Calculated properties

When the (11-20) facet of cadmium mercury telluride (CdHgTe2) [P3m1] (9.2 Å thick film) is calculated with r2SCAN, the surface energy σ is 0.17 J m-2.
We ran SOGGA on the Ir-Rh-Ni-Al compound IrRhNiAl3 [P3m1] and found that its density of states N(E) averaged over approximately E_F ± 0.4 eV is 0.496 states/eV per atom.
When a sulfur-for-oxygen substitution (S_O) (site 4 of 4) in barium ruthenium oxide (BaRuO4) [P2_1/c] (site fraction 1/16) is calculated with PBEsol+DMFT, the long-time d-shell moment in the paramagnet (maximum over sites) is 1.299 μB and the highest instantaneous on-site magnetic moment of the d electrons is 1.966 μB.
We ran r²SCAN+SOC on Cu substituting for Au in Sc3NiAu2 [P4/mmm] (1 in 8) and found that its energy of substitution is 1.16 eV.
When the (11-20) facet of Ca-Mg-Au-In compound CaMgAu4In2 [R-3m] (7.1 Å thick film) is calculated with HSE06, the calculated band gap is 0.00 eV.
We ran HSE06 on the Sc-Zr-In compound Sc5ZrIn4 [P4/mmm] and found that its density of states N(E) averaged over approximately E_F ± 0.2 eV is 0.606 states/eV per atom.
We ran PBEsol on a silicon-for-phosphorus substitution (Si_P) (site 3 of 3) in Al4NP3 [R3m] (site fraction 1/12) and found that its energy of substitution is 2.39 eV.
We ran LDA on a neutral vacancy on the oxygen sublattice (V_O) in MoOCl3 [P2_1/c] (calculated in a cell of 40 atoms) (remark: doubtful: the moment doesn't fit the electron count, so bands are partly filled on this k-mesh) and found that its total spin magnetic moment of the cell is 9.811 μB and its maximum site-projected spin moment is 2.272 μB.